According to hybrid DFT (HSE06), ordered Sc2In0.5Al0.5 [No. 187] (+1.5% shear strain between [0001] and [1-100]) has a calculated energy gap of 0.0 eV.
According to DFT (PBEsol), CaPdRuSi2 [No. 119] has a B_0 of 131 GPa.